r2SCAN run on Pd3S2 (C2/c) finished: width of hyperbolic range = 0.00 eV, mean interband ε2 from 800 to 2500 nm = 34
r2SCAN run on Sc2IrGa8 (P4/mmm) finished: width of hyperbolic range = 0.00 eV, mean interband ε2 from 800 to 2500 nm = 37
r2SCAN run on YFe3Si2 (P63/mmc) finished: width of hyperbolic range = 0.00 eV, mean interband ε2 from 800 to 2500 nm = 32
r2SCAN run on Y3MgNi8 (R3m) finished: width of hyperbolic range = 0.00 eV, mean interband ε2 from 800 to 2500 nm = 52
r2SCAN+rVV10 run on AuSn2GeTe4 (P2/m) finished: width of hyperbolic range = 0.00 eV, mean interband ε2 from 800 to 2500 nm = 61
r2SCAN run on Zr4GeN2 (Cmcm) finished: width of hyperbolic range = 0.00 eV, mean interband ε2 from 800 to 2500 nm = 38
r2SCAN run on Zr6Al7 (R-3m) finished: width of hyperbolic range = 0.00 eV, mean interband ε2 from 800 to 2500 nm = 45
r2SCAN run on SrPtCuAs2 (P4/nmm) finished: width of hyperbolic range = 0.00 eV, mean interband ε2 from 800 to 2500 nm = 28
r2SCAN run on Ca3Au9Sb2 (Immm) finished: width of hyperbolic range = 0.00 eV, mean interband ε2 from 800 to 2500 nm = 49
r2SCAN run on Li5Zn2Al2 (P-3m1) finished: width of hyperbolic range = 0.00 eV, mean interband ε2 from 800 to 2500 nm = 15
r2SCAN run on Ca2CuZn (P4/mmm) finished: width of hyperbolic range = 0.00 eV, mean interband ε2 from 800 to 2500 nm = 11
r2SCAN run on YMgRh2 (P4/mmm) finished: width of hyperbolic range = 0.00 eV, mean interband ε2 from 800 to 2500 nm = 25